Simulation summary

Crystal & System & Method & Remark & Result \\
\hline
complex formation in water (HPO$_{4}$²⁻ + [Ti(H$_{2}$O)$_{6}$]³⁺ ⇌ [Ti(H$_{2}$PO$_{4}$)(OH)(H$_{2}$O)$_{4}$]⁺ + H$_{2}$O) & ligand, in any protonation state: phosphate & PBE0-D3(BJ)/SMD//B3LYP-D4 with 12 explicit outer waters & the same calculation in ωB97M-V/SMD missed its lab check; the method's mean absolute error on like measurements is 3.3 log units & log stability constant (log₁₀ K) at 25 °C 5.7 \\
aqueous complex formation ([Pb(H$_{2}$O)$_{6}$]^2+ + HPO$_{4}$^2- = [Pb(HPO$_{4}$)(H$_{2}$O)$_{4}$] + 2 H$_{2}$O) & ligand, in any protonation state: phosphate & DLPNO-CCSD(T)/CBS//B3LYP-D4 plus ωB97M-V/SMD solvation with no outer waters & the same calculation in ωB97M-V/SMD missed its lab check; the method's mean absolute error on like measurements is 9.5 log units & log stability constant (log₁₀ K) at 25 °C 14.4 \\
aqueous-phase ligand exchange [Sn(H$_{2}$PO$_{4}$)(H$_{2}$O)$_{4}$]⁺ + H$_{2}$PO$_{4}$⁻ → [Sn(H$_{2}$PO$_{4}$)$_{2}$(H$_{2}$O)] + 3 H$_{2}$O & ligand, in any protonation state: phosphate & ωB97M-V/C-PCM//B3LYP-D4 with no outer waters & the same calculation in ωB97M-V/SMD missed its lab check & log stability constant (log₁₀ K) at 25 °C 11.9 \\
the aqueous equilibrium [Fe(H2O)6]³⁺ + C7H4O3²⁻ ⇌ [Fe(C7H4O3)(H2O)4]⁺ + 2 H2O & ligand, in any protonation state: salicylate & ωB97M-V/SMD//B3LYP-D4 with no outer waters & this method missed its lab check; the method's mean absolute error on like measurements is 9.3 log units & log stability constant (log₁₀ K) at 25 °C 38.7; standard reaction free energy ΔG° at 25 °C -220.8 kJ/mol \\
aqueous-phase ligand exchange [Fe(NO$_{3}$)(H$_{2}$O)$_{5}$]⁺ + NO$_{3}$⁻ → [Fe(NO$_{3}$)$_{2}$(H$_{2}$O)$_{3}$] + 2 H$_{2}$O & ligand, in any protonation state: nitrate & LC-ωPBE-D3(BJ)/SMD//B3LYP-D4 with no outer waters & the same calculation in ωB97M-V/SMD missed its lab check; the method's mean absolute error on like measurements is 10.4 log units & log stability constant (log₁₀ K) at 25 °C 2.7 \\
ligand substitution [Mo(H$_{2}$O)$_{6}$]³⁺ + C$_{5}$H$_{7}$O$_{2}$⁻ → [Mo(C$_{5}$H$_{7}$O$_{2}$)(H$_{2}$O)$_{4}$]²⁺ + 2 H$_{2}$O in water & ligand, in any protonation state: acetylacetonate & ωB97M-V/SMD//B3LYP-D4 with 12 explicit outer waters & this method missed its lab check; the method's mean absolute error on like measurements is 2.5 log units & log stability constant (log₁₀ K) at 25 °C 15.1; standard reaction free energy ΔG° at 25 °C -86.4 kJ/mol \\
reaction of [Cr(C$_{2}$H$_{4}$NO$_{2}$)(H$_{2}$O)$_{4}$]²⁺ with C$_{2}$H$_{4}$NO$_{2}$⁻ in water to give [Cr(C$_{2}$H$_{4}$NO$_{2}$)$_{2}$(H$_{2}$O)$_{2}$]⁺ and 2 H$_{2}$O & ligand, in any protonation state: glycinate & PBE0-D3(BJ)/SMD//B3LYP-D4 with 12 explicit outer waters & the same calculation in ωB97M-V/SMD missed its lab check; the method's mean absolute error on like measurements is 3.3 log units & log stability constant (log₁₀ K) at 25 °C 9.7 \\
the aqueous equilibrium [Mn(C3H4N2)(H2O)5]²⁺ + C3H4N2 ⇌ [Mn(C3H4N2)2(H2O)4]²⁺ + H2O & ligand, in any protonation state: imidazole & ωB97M-V/C-PCM//B3LYP-D4 with no outer waters & the same calculation in ωB97M-V/SMD missed its lab check & log stability constant (log₁₀ K) at 25 °C 3.5 \\
C$_{3}$H$_{4}$N$_{2}$ binding to [Cu(C$_{3}$H$_{4}$N$_{2}$)$_{2}$(H$_{2}$O)$_{3}$]²⁺ in water (giving [Cu(C$_{3}$H$_{4}$N$_{2}$)$_{3}$(H$_{2}$O)$_{2}$]²⁺ + H$_{2}$O) & ligand, in any protonation state: imidazole & r²SCAN-D4/SMD//B3LYP-D4 with 12 explicit outer waters & the same calculation in ωB97M-V/SMD missed its lab check; the method's mean absolute error on like measurements is 2.9 log units & log stability constant (log₁₀ K) at 25 °C 3.6 \\
ligand substitution [Ce(H$_{2}$O)$_{8}$]³⁺ + C$_{6}$H$_{12}$NO$_{4}$⁻ → [Ce(C$_{6}$H$_{12}$NO$_{4}$)(H$_{2}$O)$_{4}$]²⁺ + 4 H$_{2}$O in water & ligand, in any protonation state: bicinate & r²SCAN-D4/SMD//B3LYP-D4 with no outer waters & the same calculation in ωB97M-V/SMD missed its lab check; the method's mean absolute error on like measurements is 10.1 log units; Ce's f orbital was held fixed, which can move it by several kJ/mol & log stability constant (log₁₀ K) at 25 °C 12.6 \\
complex formation in water (SO$_{4}$²⁻ + [La(H$_{2}$O)$_{9}$]³⁺ ⇌ [La(SO$_{4}$)(H$_{2}$O)$_{8}$]⁺ + H$_{2}$O) & ligand, in any protonation state: sulfate & ωB97M-V/C-PCM//B3LYP-D4 with no outer waters & the same calculation in ωB97M-V/SMD missed its lab check & log stability constant (log₁₀ K) at 25 °C 16.8 \\
the aqueous equilibrium [Ce(H2O)9]⁴⁺ + C2H4O7P2⁴⁻ ⇌ [Ce(C2H5O7P2)(OH)(H2O)4] + 4 H2O & ligand, in any protonation state: 1-hydroxyethane-1,1-diphosphonate & PBE0-D3(BJ)/SMD//B3LYP-D4 with 12 explicit outer waters & the same calculation in ωB97M-V/SMD missed its lab check; the method's mean absolute error on like measurements is 3.3 log units & log stability constant (log₁₀ K) at 25 °C 35.9 \\
the aqueous equilibrium [Cr(C2H8N2)(H2O)4]³⁺ + C2H8N2 ⇌ [Cr(C2H8N2)2(H2O)2]³⁺ + 2 H2O & ligand, in any protonation state: ethylenediamine & LC-ωPBE-D3(BJ)/SMD//B3LYP-D4 with no outer waters & the same calculation in ωB97M-V/SMD missed its lab check; the method's mean absolute error on like measurements is 10.4 log units & log stability constant (log₁₀ K) at 25 °C 18.9 \\
solution-phase equilibrium C$_{2}$H$_{3}$N$_{3}$ + [Pb(C$_{2}$H$_{3}$N$_{3}$)(H$_{2}$O)$_{5}$]²⁺ ⇌ [Pb(C$_{2}$H$_{3}$N$_{3}$)$_{2}$(H$_{2}$O)$_{3}$]²⁺ + 2 H$_{2}$O (solvent: water) & ligand, in any protonation state: 1,2,4-triazole & PBE0-D3(BJ)/SMD//B3LYP-D4 with no outer waters & the same calculation in ωB97M-V/SMD missed its lab check; the method's mean absolute error on like measurements is 10.0 log units & log stability constant (log₁₀ K) at 25 °C 0.4 \\
[Rh(H$_{2}$O)$_{6}$]³⁺ + NH$_{2}$OH ⇌ [Rh(NH$_{2}$OH)(H$_{2}$O)$_{5}$]³⁺ + H$_{2}$O in water & ligand, in any protonation state: hydroxylamine & ωB97M-V/SMD//B3LYP-D4 with 12 explicit outer waters plus a DLPNO-CCSD(T) correction found without them & the same calculation in ωB97M-V/SMD missed its lab check; the method's mean absolute error on like measurements is 2.3 log units & log stability constant (log₁₀ K) at 25 °C 10.0 \\
the aqueous equilibrium [Ce(C2O4)(H2O)6]²⁺ + C2O4²⁻ ⇌ [Ce(C2O4)2(H2O)5] + H2O & ligand, in any protonation state: oxalate & PBE0-D3(BJ)/SMD//B3LYP-D4 with no outer waters & the same calculation in ωB97M-V/SMD missed its lab check; the method's mean absolute error on like measurements is 10.0 log units & log stability constant (log₁₀ K) at 25 °C 18.6 \\
the aqueous equilibrium [Cu(H2O)6]²⁺ + C5HF6O2⁻ ⇌ [Cu(C5HF6O2)(H2O)4]⁺ + 2 H2O & ligand, in any protonation state: hexafluoroacetylacetonate & ωB97M-V/SMD//B3LYP-D4 with 12 explicit outer waters & this method missed its lab check; the method's mean absolute error on like measurements is 2.5 log units & log stability constant (log₁₀ K) at 25 °C 5.8; standard reaction free energy ΔG° at 25 °C -32.9 kJ/mol \\
the aqueous equilibrium [Ce(H2O)8]³⁺ + C10H12N2O8⁴⁻ ⇌ [Ce(C10H12N2O8)(H2O)2]⁻ + 6 H2O & ligand, in any protonation state: ethylenediaminetetraacetate & PBE0-D3(BJ)/SMD//B3LYP-D4 with 12 explicit outer waters & the same calculation in ωB97M-V/SMD missed its lab check; the method's mean absolute error on like measurements is 3.3 log units & log stability constant (log₁₀ K) at 25 °C 31.7 \\
ligand substitution [Mn(H$_{2}$O)$_{6}$]³⁺ + C$_{5}$H$_{7}$O$_{2}$⁻ → [Mn(C$_{5}$H$_{7}$O$_{2}$)(H$_{2}$O)$_{4}$]²⁺ + 2 H$_{2}$O in water & ligand, in any protonation state: acetylacetonate & r²SCAN-D4/SMD//B3LYP-D4 with no outer waters & the same calculation in ωB97M-V/SMD missed its lab check; the method's mean absolute error on like measurements is 10.1 log units & log stability constant (log₁₀ K) at 25 °C 35.1 \\
the aqueous equilibrium [Ti(H2O)6]³⁺ + H2PO4⁻ ⇌ [Ti(H2PO4)(H2O)5]²⁺ + H2O & ligand, in any protonation state: phosphate & PBE0-D3(BJ)/SMD//B3LYP-D4 with 12 explicit outer waters & the same calculation in ωB97M-V/SMD missed its lab check; the method's mean absolute error on like measurements is 3.3 log units & log stability constant (log₁₀ K) at 25 °C 0.5 \\
the aqueous equilibrium [Au(C2H3O2)(H2O)3]²⁺ + C2H3O2⁻ ⇌ [Au(C2H3O2)2(H2O)2]⁺ + H2O & ligand, in any protonation state: acetate & r²SCAN-D4/SMD//B3LYP-D4 with 12 explicit outer waters & the same calculation in ωB97M-V/SMD missed its lab check; the method's mean absolute error on like measurements is 2.9 log units & log stability constant (log₁₀ K) at 25 °C 6.0 \\
C$_{3}$H$_{2}$O$_{4}$²⁻ binding step [Fe(C$_{3}$H$_{2}$O$_{4}$)$_{2}$(H$_{2}$O)$_{2}$]⁻ + C$_{3}$H$_{2}$O$_{4}$²⁻ ⇌ [Fe(C$_{3}$H$_{2}$O$_{4}$)$_{3}$]³⁻ + 2 H$_{2}$O in water & ligand, in any protonation state: malonate & ωB97M-V/C-PCM//B3LYP-D4 with no outer waters & the same calculation in ωB97M-V/SMD missed its lab check & log stability constant (log₁₀ K) at 25 °C 17.4 \\
reaction of [Mn(H$_{2}$O)$_{6}$]³⁺ with C$_{2}$H$_{4}$NO$_{2}$⁻ in water to give [Mn(C$_{2}$H$_{5}$NO$_{2}$)(OH)(H$_{2}$O)$_{4}$]²⁺ and H$_{2}$O & ligand, in any protonation state: glycinate & PBE0-D3(BJ)/SMD//B3LYP-D4 with no outer waters & the same calculation in ωB97M-V/SMD missed its lab check; the method's mean absolute error on like measurements is 10.0 log units & log stability constant (log₁₀ K) at 25 °C 31.2 \\
C$_{3}$H$_{4}$N$_{2}$ binding to [Pd(C$_{3}$H$_{4}$N$_{2}$)(H$_{2}$O)$_{3}$]²⁺ in water (giving [Pd(C$_{3}$H$_{4}$N$_{2}$)$_{2}$(H$_{2}$O)$_{2}$]²⁺ + H$_{2}$O) & ligand, in any protonation state: imidazole & PBE0-D3(BJ)/SMD//B3LYP-D4 with no outer waters & the same calculation in ωB97M-V/SMD missed its lab check; the method's mean absolute error on like measurements is 10.0 log units & log stability constant (log₁₀ K) at 25 °C 13.7 \\
aqueous-phase ligand exchange [Cu(H$_{2}$O)$_{4}$]⁺ + C$_{6}$H$_{8}$N$_{3}$O$_{2}$⁻ → [Cu(C$_{6}$H$_{8}$N$_{3}$O$_{2}$)(H$_{2}$O)] + 3 H$_{2}$O & ligand, in any protonation state: L-histidinate & r²SCAN-D4/SMD//B3LYP-D4 with no outer waters & the same calculation in ωB97M-V/SMD missed its lab check; the method's mean absolute error on like measurements is 10.1 log units & log stability constant (log₁₀ K) at 25 °C 15.9 \\
the aqueous equilibrium [Ag(C3H4N2)(H2O)2]⁺ + C3H4N2 ⇌ [Ag(C3H4N2)2]⁺ + 2 H2O & ligand, in any protonation state: imidazole & ωB97M-V/SMD//B3LYP-D4 with 12 explicit outer waters & this method missed its lab check; the method's mean absolute error on like measurements is 2.5 log units & log stability constant (log₁₀ K) at 25 °C 6.0; standard reaction free energy ΔG° at 25 °C -34.5 kJ/mol \\
Cd(H$_{3}$SiO$_{4}$)(H$_{2}$O)$_{5}$+ + H$_{3}$SiO$_{4}$- = Cd(H$_{3}$SiO$_{4}$)$_{2}$(H$_{2}$O)$_{4}$ + H$_{2}$O (aqueous) & ligand, in any protonation state: silicate & LC-ωPBE-D3(BJ)/SMD//B3LYP-D4 with no outer waters & the same calculation in ωB97M-V/SMD missed its lab check; the method's mean absolute error on like measurements is 10.4 log units & log stability constant (log₁₀ K) at 25 °C 8.3 \\
reaction of [V(H$_{2}$O)$_{6}$]³⁺ with C$_{2}$H$_{3}$O$_{2}$⁻ in water to give [V(C$_{2}$H$_{4}$O$_{2}$)(OH)(H$_{2}$O)$_{4}$]²⁺ and H$_{2}$O & ligand, in any protonation state: acetate & PBE0-D3(BJ)/SMD//B3LYP-D4 with 12 explicit outer waters & the same calculation in ωB97M-V/SMD missed its lab check; the method's mean absolute error on like measurements is 3.3 log units & log stability constant (log₁₀ K) at 25 °C 3.1 \\
[Ir(H$_{2}$O)$_{6}$]³⁺ + C$_{6}$H$_{5}$N$_{3}$ ⇌ [Ir(C$_{6}$H$_{5}$N$_{3}$)(H$_{2}$O)$_{5}$]³⁺ + H$_{2}$O in water & ligand, in any protonation state: benzotriazole & PBE0-D3(BJ)/SMD//B3LYP-D4 with 12 explicit outer waters & the same calculation in ωB97M-V/SMD missed its lab check; the method's mean absolute error on like measurements is 3.3 log units & log stability constant (log₁₀ K) at 25 °C 10.1 \\
[Ga(C$_{3}$H$_{4}$N$_{2}$)$_{2}$(H$_{2}$O)$_{4}$]³⁺ + C$_{3}$H$_{4}$N$_{2}$ ⇌ [Ga(C$_{3}$H$_{4}$N$_{2}$)$_{3}$(H$_{2}$O)$_{3}$]³⁺ + H$_{2}$O in water & ligand, in any protonation state: imidazole & r²SCAN-D4/SMD//B3LYP-D4 with no outer waters & the same calculation in ωB97M-V/SMD missed its lab check; the method's mean absolute error on like measurements is 10.1 log units & log stability constant (log₁₀ K) at 25 °C 5.9 \\
C$_{3}$H$_{2}$O$_{4}$²⁻ binding step [Ce(C$_{3}$H$_{2}$O$_{4}$)$_{2}$(H$_{2}$O)$_{4}$]⁻ + C$_{3}$H$_{2}$O$_{4}$²⁻ ⇌ [Ce(C$_{3}$H$_{2}$O$_{4}$)$_{3}$(H$_{2}$O)$_{2}$]³⁻ + 2 H$_{2}$O in water & ligand, in any protonation state: malonate & LC-ωPBE-D3(BJ)/SMD//B3LYP-D4 with no outer waters & the same calculation in ωB97M-V/SMD missed its lab check; the method's mean absolute error on like measurements is 10.4 log units & log stability constant (log₁₀ K) at 25 °C 6.3 \\
[Ir(H$_{2}$O)$_{6}$]³⁺ + C$_{3}$H$_{4}$N$_{2}$ ⇌ [Ir(C$_{3}$H$_{4}$N$_{2}$)(H$_{2}$O)$_{5}$]³⁺ + H$_{2}$O in water & ligand, in any protonation state: pyrazole & r²SCAN-D4/SMD//B3LYP-D4 with 12 explicit outer waters & the same calculation in ωB97M-V/SMD missed its lab check; the method's mean absolute error on like measurements is 2.9 log units & log stability constant (log₁₀ K) at 25 °C 10.8 \\